DFT results

Q: What does r²SCAN give for the recoil ejection of SiF(NH2)2 from the surface of NH₂/NH-terminated a-Si₃N₄, reconstructed, then dosed with HF at 5.2 nm⁻² (entire SiF(NH₂)₂ fragment knocked perpendicularly away from the surface, initially held by 1 Si–N bond with its Si atom 1.87 Å lower than the highest atom, lateral cell area 1.16 nm², 0 K) (remark: a learned potential made the glass)?
A: The length of its Si-N bond to the surface (before the kick) is 1.72 Å, the mean Si-N bond length within the group (before the kick) is 1.69 Å, the Si-F bond length within the group (before the kick) is 1.62 Å, the mean N-H bond length within the group (before the kick) is 1.01 Å, the total Bader charge of the group (before the kick) is 0.77 e and the Bader charge of the kicked Si (before the kick) is 3.13 e.